MgSiO3 post-perovskite in Cmcm; GW (G0W0@r2SCAN); computed band gap: 8.20 eV [experimental value: MgSiO3 (enstatite, Pbca): band gap = 8.8 eV (300 K, normal-incidence specular reflectance)]
WTaAs2 in Imm2, using the TaNbAs2 cell parameters; r2SCAN; mean nearest-neighbour distance: 2.615 angstrom; average W-site bond length (6 nearest neighbors): 2.610 angstrom
PuCs2BrCl5 in Cm; TM (remark: doubtful: it includes the strain energy of another functional's geometry); formation enthalpy: -2.09 eV per atom
IrMn3Hf2 in R-3m, (11-20) in-plane biaxial strain of -3%; HSE06 (remark: not the ground state); DOS within ~0.2 eV of EF: 0.370 states/eV per atom; spin polarization ratio near the Fermi energy: 5.01 %; largest local magnetic moment (spin contribution): 3.686 μB
HfMgN2 in R-3m, pressure: 2.5 GPa; GLLB-SC; computed minimum direct band gap: 3.794 eV
GaInMg2Li2O6 in C2; HSE06; highest Γ-point phonon frequency of the simulation cell: 625.9 cm-1; mixing energy relative to LiMgInO3 and LiMgGaO3 in the Imm2 structure: 9.804 meV per atom
LiTaIrAl in F-43m, +4.5% biaxial strain in the (001) plane, other dimensions held; r2SCANh; computed minimum direct band gap: 1.921 eV
IrCo2Si3 in P4/mmm, using the Ru2IrSi3 cell parameters; LDA; total magnetic moment per atom: 0.00 μB/atom
NbWO4 in Imm2; WC (remark: doubtful: it includes the strain energy of another functional's geometry); formation enthalpy: -2.14 eV per atom
BeCu2SiSe4 in I-42m; PBEsol; cell volume per atom: 19.3 Å^3/atom
Co2LiSi in Fm-3m, using the LiRh2Si cell parameters; PBEsol (remark: without LO-TO splitting); top zone-centre optical mode: 446 cm-1
anatase (TiO2); HSE06; computed minimum direct band gap: 3.986 eV [experimental value: smallest direct gap = 3.5 eV (anatase)]